Simulation summary

When one CH4 molecule in normal-density SiO₂ continuous random network generated by bond switching (diffusion bottleneck of a single cell, in an Si10O10 ring, centered 2.54 Å from the closest atom of the guest-free glass, closest contact d(H–O) = 2.16 Å) is calculated with transition-state theory on r²SCAN+rVV10 (remark: not checked against measurements; the glass is a bond-switching model; uncertain by an order of magnitude or more; a real film may be far more permeable), the decadic logarithm of the gas permeability coefficient in mol·m⁻¹·s⁻¹·Pa⁻¹ for that cell at infinite dilution and 25 °C is -25.3, the decadic logarithm of the gas permeability coefficient in mol·m⁻¹·s⁻¹·Pa⁻¹ for that cell at infinite dilution and 200 °C is -21.5, the decadic logarithm of the gas permeability coefficient in mol·m⁻¹·s⁻¹·Pa⁻¹ for that cell at infinite dilution and 400 °C is -19.5 and the decadic logarithm of the gas permeability coefficient in mol·m⁻¹·s⁻¹·Pa⁻¹ for that cell at infinite dilution and 900 °C is -17.3. When the cleavage of adsorbed SiHI₃ into adsorbed SiHI₂ and one I adatom on the Si-terminated (021) face of TiSi₂ in the C49 structure (lattice constants ordered a < c < b) is calculated with rev-vdW-DF2 (remark: the saddle is mainly another motion than the bond's breaking), the d_TS(Si-I), breaking bond is 2.50 Å, the ν‡ (magnitude of the imaginary frequency, fixed slab) is 118 cm⁻¹, the q_ads(TS), net Bader charge is -0.18 e and the ZPE correction to E_a,fwd is -0.03 eV. When HfCl4 adsorbed on a full inhibitor layer of benzenethiol (bound by PhSH + OH* → C6H5S* + H2O; 4.2 per nm²) on amorphous HfO₂ with 6.7 OH/nm² (slab cell with a surface area of 1.19 nm²) is calculated with rev-vdW-DF2//r²SCAN+rVV10 (remark: not checked against measurements; includes a rearrangement of the surface; one patch of a glass that a learned potential made), the non-dissociative adsorption energy (negative if bound) is -0.30 eV. When a Co dopant on a Ga site (CoGa) in β-Ga₂O₃ in C2/m (charge -1, spin 3/2, on the Ga site with 6 O at a mean 2.00 Å, about Cs symmetry, nucleus: Co with 6 O at 2.00 to 2.18 Å, part of the defect and with the most spin) is calculated with r²SCAN on HSE06 geometries (remark: transition-metal guests' couplings missed their lab check; the orbital term is left out, and may be large; in a test radical the isotropic part was over 25% off the all-electron value), the ⁵⁹Co Fermi contact coupling constant is -149 MHz and the b(⁵⁹Co) (defined by A_∥ = a + 2b) is -24.0 MHz. We ran r²SCAN molecular dynamics on one impact of a neutral 14.3 eV Xe atom on bare Pt(111) slab (incident axis tilted 45° from the surface normal, two top-layer Pt atoms 1.71 and 0.47 Å off axis, slab T = 0 K, depth from the top host atom (+ below, − above)) (remark: one trajectory, not a mean) and found that its ΔPE at 245.1 fs is 3.66 eV and its ΔPE at 290 fs is 3.00 eV. When a Cl atom (bonded to Ga of the surface) of reacted MoO2Cl2 (split into ClMoO2 (on O) and Cl (on Ga)) on amorphous InGaZnO₄ with 6.9 OH groups/nm² (coverage 0.86 × 10¹⁴ cm⁻²) is calculated with r²SCAN on r²SCAN+rVV10 geometries (remark: one small patch, and a learned potential made the glass; the surface is metastable, as it has a lower form; other products may be lower), the Q_Bader of Cl (ground state) is -0.64 e, the Bader charge on Cl in the core-hole state, including the charge of the hole is 0.09 e and the Bader electron gain ΔN of the adsorbate in response to core ionization (overestimates the transferred charge) is 0.22. When dissociative electron attachment to gas-phase FCN yielding F⁻ and CN (parent molecule: cyanogen fluoride) is calculated with PBE0-D3(BJ)//ωB97X-D3(BJ) (remark: not checked against measurements), the reaction threshold energy from thermochemistry at 0 K is 2.19 eV. When one He atom in non-crystalline Si₃N₄ (at rest in the lowest-energy site of one cell, centered 2.38 Å from the nearest atom of the pristine glass, shortest contact He–N 2.43 Å) is calculated with r²SCAN+rVV10 (remark: a learned potential made the glass), the Bader atomic charge Q(He) is -0.04 e, the maximum host-atom displacement is 0.05 Å and the glass strain energy is 0.01 eV. When substitutional Al on the N site in the TiN(001)/m-HfO₂(010)/TiN(001) metal–insulator–metal stack (2.4 Å from the electrode surface plane at interface 1, coordinated by 5 Ti, 9.4×10¹³ cm⁻²) is calculated with PBEsol (remark: one site in one model; the defect moves or rebonds away from this site), the Bader charge of the Al atom is 2.46 e. When HfCp(NMe2)3 adsorbed on bare Si(100), with buckled dimers (p(2×2)) (coverage 0.85 per nm², intact) is calculated with r²SCAN+rVV10 (remark: partly dissociated, with a bond stretched by over 18%; some Bader basins are ill defined), the adsorbate net charge from Bader analysis is -0.37 e. When LuPdSn in P-62m (r2SCAN structure) is calculated with r²SCAN + SOC, the ballistic conductance per unit area across the (0001) plane is 0.511 ×10¹⁵ S/m², the ballistic conductance per unit area across the (10-10) plane is 0.204 ×10¹⁵ S/m², the ballistic conductance per unit area across the (11-20) plane is 0.198 ×10¹⁵ S/m² and the ballistic conductance per unit area across the (10-11) plane is 0.461 ×10¹⁵ S/m². When a Zn atom (neighbours O at 1.85, 1.97 and 1.97 Å; nearest metal Ga at 2.71 Å; 2.04 Å from the defect) at an O vacancy (charge +1; the missing O was bonded to 1 Ga and 2 Zn; nearest metals Ga at 1.7 Å, Zn at 2.0 Å, Zn at 2.1 Å, Zn at 2.9 Å and Zn at 3.8 Å) in a-GaZnO (Ga:Zn = 1:1) is calculated with LAK on r²SCAN geometries (remark: not checked against measurements; a learned potential made the glass; the isotropic part lacks core polarization; this form is never the stable one in HSE06), the ⁶⁷Zn Fermi contact coupling constant is 17.1 MHz, the ⁶⁷Zn HFC tensor principal value of least magnitude is 11.3 MHz, the intermediate-magnitude ⁶⁷Zn A-tensor principal component is 14.6 MHz and the largest-magnitude principal value of the ⁶⁷Zn hyperfine tensor is 25.5 MHz.